Calculated properties

Compound & Symmetry & System & Method & Change of the net moment by a vacancy [μB] \\
\hline
β-HfB$_{2}$O$_{5}$ & - & neutral Hf vacancy & r²SCAN & 0.00 \\
double perovskite Ba$_{2}$InNbO$_{6}$ & - & neutral O vacancy & r²SCAN & 0.00 \\
AgMg$_{2}$AlSe$_{4}$ & Pmn2$_{1}$ & neutral Mg vacancy & r²SCAN+rVV10 & 2 \\
Sc$_{3}$Ga$_{5}$O$_{12}$ & Ia$\bar{3}$d & neutral Ga vacancy & r²SCAN & 1 \\
Rb$_{2}$Pd$_{3}$PtO$_{6}$ & R$\bar{3}$m & neutral O vacancy & r²SCAN & 0.00 \\
FeIn(BO$_{3}$)$_{2}$ & R$\bar{3}$ & neutral O vacancy & r²SCAN & 0.17 \\
TiRu$_{7}$O$_{16}$ & Immm & neutral O vacancy & r²SCAN & 1.1 \\
CaHfN$_{2}$ & R$\bar{3}$m & neutral N vacancy & r²SCAN & 0.00 \\
Sr$_{5}$Zn$_{6}$As$_{8}$ & C2/m & neutral Zn vacancy & r²SCAN & 0.00 \\
Ce$_{6}$YO$_{12}$ & R$\bar{3}$ & neutral Ce vacancy & r²SCAN & -4 \\
Hf3CuN & Cmcm & neutral N vacancy & r²SCAN & 0.00 \\
Cu$_{3}$TaTe$_{4}$ & P$\bar{4}$3m & neutral Te vacancy & HSE & 0.00 \\